Calculated properties

ordered Sn₀.₅Ge₁.₅SiN₄ (space group Pm), biaxial ε_∥ = +2.4%, (001) plane by r2SCAN meta-GGA -> atomic volume 13 Å^3/atom